Compound	Case	Functional	Result
Rh in place of one Ir atom 4.4 Å below the Al/Ir-terminated IrAl(110) surface	-	rev-vdW-DF2	Rh z-coordinate relative to the top atoms of the clean slab (positive towards vacuum) -4.43 Å; Rh offset from the lattice site 0.01 Å; closest rhodium–aluminum contact distance 2.59 Å; closest rhodium–iridium contact distance 2.98 Å; AIM atomic charge q_Rh -1.55 e; maximum host-atom displacement 0.01 Å
stepped Ir(211) with one Ir atom at a depth of 2.2 Å replaced by Rh	-	rev-vdW-DF2	Rh z-coordinate relative to the top atoms of the clean slab (positive towards vacuum) -2.27 Å; Rh offset from the lattice site 0.02 Å; closest rhodium–iridium contact distance 2.64 Å; AIM atomic charge q_Rh 0.14 e; maximum host-atom displacement 0.02 Å
substitutional Rh on a top-layer N site of the TiN(100) surface	Rh displaced from the lattice site after relaxation	rev-vdW-DF2	Rh z-coordinate relative to the top atoms of the clean slab (positive towards vacuum) 1.11 Å; Rh offset from the lattice site 1.11 Å; closest rhodium–titanium contact distance 2.54 Å; AIM atomic charge q_Rh -1.15 e; maximum host-atom displacement 0.12 Å
stepped Mo(321) with one Mo atom at a depth of 2.3 Å replaced by Rh	-	rev-vdW-DF2	Rh z-coordinate relative to the top atoms of the clean slab (positive towards vacuum) -2.39 Å; Rh offset from the lattice site 0.07 Å; closest rhodium–molybdenum contact distance 2.66 Å; AIM atomic charge q_Rh -0.76 e; maximum host-atom displacement 0.12 Å